First-principles data

Compound, Space group, Method, Remark, Result
Pt3Al, Pm-3m, HISS+SOC, without LO-TO splitting, top optical phonon 226 cm-1
trigonal Sc₂CF₂, P3̄m1, rVV10, -, energy of formation -2.57 eV/atom